Calculated properties

At the r2SCAN level, Pd3ScS4 (Pm-3n) shows a reflectivity (450 nm) of 47 %, a reflectivity (550 nm) of 43 %, a reflectivity (633 nm) of 40 % and a reflectivity (650 nm) of 39 %.
According to r2SCAN + SOC, hexaiododisilane (SiI3) (R-3, rhombohedral) has a SOC-induced valence-band spin splitting of 0.00 meV, a spin-splitting coefficient α_VB of 0.00 eV Å, a spin splitting of the conduction band of 0.00 meV and a conduction-band spin-splitting coefficient α of 0.00 eV Å.
According to r2SCAN+rVV10, Hg3Te3SO12 (P-1, triclinic) has an occupation n_5d per Hg atom of 9.9, an occupied Hg 5d band center relative to the valence band maximum of -4.81 eV, an occupation n_5s per Te atom of 1.4, an occupied Te 5s band center relative to the valence band maximum of -8.21 eV, an occupation n_5p per Te atom of 1.9 and an occupied Te 5p band center relative to the valence band maximum of -4.29 eV.
At the r2SCAN+rVV10 level, BaYPdTe3 (Cmcm, orthorhombic) shows an occupation n_5p per Ba atom of 6.0, a mean energy of the filled barium 5p states measured from the Fermi level of -13.39 eV, an occupation n_4d per Y atom of 2.0, an occupation n_4d per Pd atom of 9.4, a mean energy of the filled palladium 4d states measured from the Fermi level of -2.36 eV and an occupation n_5s per Te atom of 1.8.
According to r2SCAN+rVV10 shifted to the HSE06 gap, TlHoS2 (R-3m, rhombohedral) has a n_∞ of 2.59, an electronic part of the relative permittivity (ε_el) of 6.73, a n at 589 nm of 2.77, a long-wavelength birefringence of 0.087, a birefringence Δn at 589 nm of 0.108 and an E_onset (direct absorption, α = 1/μm) of 3.25 eV.
According to r2SCAN+rVV10, Na4UPu3Se8 (R-3m) has an average atomic basin volume of sodium from Bader analysis of 9.6 Å^3, an average atomic basin volume of uranium from Bader analysis of 22.0 Å^3, an average atomic basin volume of plutonium from Bader analysis of 21.6 Å^3 and an average atomic basin volume of selenium from Bader analysis of 37.2 Å^3.
At the r2SCAN+rVV10 shifted to the HSE06 gap level, Fr2GeCl4 (I4/mmm, tetragonal) shows a refractive index at 589 nm (E ⊥ c) of 2.49 and an index of refraction for c-polarized light (589 nm) of 1.93.
At the r2SCAN+U level, iron phosphate (FePO4) (Pbca, orthorhombic) shows a distance to the convex hull of 30 meV/atom and a D_calc of 2.63 g/cm^3. Measurements on it find a density of 2.663 g/cm³ (ζ, crystal structure).
At the r2SCAN level, SrMg5Pd2 (Immm) shows an ε′(633 nm) of -15 and an imaginary part of the relative permittivity at 633 nm of 7.1.
At the r2SCAN level, Na4Ag3Cl8 (C2/m, monoclinic) shows a volume per atom of 22.1 A^3/atom.
According to r2SCAN, YSc2AuN (P4/mmm, tetragonal) has a plasma frequency ω_p of 2.43 eV, a root mean square (RMS) electron velocity on the Fermi surface of 2.80 ×10⁵ m/s, a resistivity–mean free path product (ρλ) of 26.6 ×10⁻¹⁶ Ω m², a minimum unscreened plasma frequency of 1.97 eV, a maximum plasma frequency of 2.63 eV and a best-axis ρλ of 23.5 ×10⁻¹⁶ Ω m².
According to r2SCAN+rVV10, Sn6TeSe5 (C2/m, monoclinic) has a bulk/shear modulus ratio of 1.90, a compressional wave velocity of 3.80 km/s, a S-wave velocity V_S of 2.11 km/s, a mean acoustic wave velocity of 2.35 km/s, a Debye temp. of 232 K and a κ_L,min of 0.49 W/mK.
At the r2SCAN level, ScCo3Si2 (P6/mmm) shows an elastic shear modulus of 129 GPa, a Young's modulus of 317 GPa, a Poisson ratio of 0.23, a D_calc of 6.12 g/cm^3, an incompressibility K of 192 GPa and a universal anisotropic index of 0.08.
According to r2SCAN+U, Li2Ni3TeO8 (C2/m, monoclinic) has an electron effective mass m_n* (density of states) of 5.3 m_e, an effective DOS N_c (T = 300 K) of 3.1e+20 cm⁻³, an E(next same-spin CB) − E(lowest CB) of 0.21 eV, an effective hole mass of 3.0 m_e, a density of states effective mass of holes of 4.1 m_e and an effective density of states in the valence band at 300 K of 2.1e+20 cm⁻³.
According to r2SCAN, Ni4PdAlP (P4/mmm, tetragonal) has an average QTAIM charge of Ni of -0.11 e, an average QTAIM charge of Pd of -1.16 e, an average QTAIM charge of Al of 1.93 e and an average QTAIM charge of P of -0.34 e.
According to r2SCAN, GdPt3 (Pm-3m) has an interband part of Im ε(ω) at a photon energy of 0.5 eV of 20, an interband part of Im ε(ω) at a photon energy of 0.75 eV of 16, an interband part of Im ε(ω) at a photon energy of 1 eV of 11, an interband part of Im ε(ω) at a photon energy of 1.25 eV of 8.0, an interband part of Im ε(ω) at a photon energy of 1.5 eV of 16 and an interband part of Im ε(ω) at a photon energy of 2 eV of 17.
According to r2SCAN+U, Sr2FeIrO6 (P21/c, monoclinic) has a Sr 4d PDOS at E_F (states/eV/Sr atom) of 0.033, a Fe 3d PDOS at E_F (states/eV/Fe atom) of 0.18, an Ir 5d PDOS at E_F (states/eV/Ir atom) of 1.16 and an O 2p PDOS at E_F (states/eV/O atom) of 0.14.
At the r2SCAN level, La2BeSiN (P21/m, monoclinic) shows a formation energy of -1.03 eV/atom.
At the r2SCAN level, CaBiVO5 (Pbca) shows an average QTAIM charge of Ca of 1.65 e, an average QTAIM charge of Bi of 1.94 e, an average QTAIM charge of V of 2.26 e and an average QTAIM charge of O of -1.17 e.
According to r2SCAN+rVV10, CaIn2Te4 (Cccm) has a bulk modulus B of 29 GPa.
At the r2SCAN+rVV10 level, Cs2HgBr (Cmcm, orthorhombic) shows a formation energy of -1.10 eV/atom.
According to r2SCAN, VNi9Zn2 (P4/mmm) has an average atomic basin volume of vanadium from Bader analysis of 8.9 Å^3, an average atomic basin volume of nickel from Bader analysis of 11.3 Å^3 and an average atomic basin volume of zinc from Bader analysis of 10.5 Å^3.
At the r2SCAN level, Li2ZnSiO4 (Pmn21) shows an electron effective mass m_e* along the a direction of 0.41 m_e, an electron effective mass along the c axis of 0.48 m_e and an electron effective mass along [010] of 0.52 m_e.
According to r2SCAN, Hf2TiPd4Sb4 (I-42m, tetragonal) has an occupation n_5d per Hf atom of 3.0, an occupied Hf 5d band center relative to the valence band maximum of -2.75 eV, an occupation n_3d per Ti atom of 2.8, an occupied Ti 3d band center relative to the valence band maximum of -1.84 eV, an occupation n_4d per Pd atom of 9.2 and an occupied Pd 4d band center relative to the valence band maximum of -4.02 eV.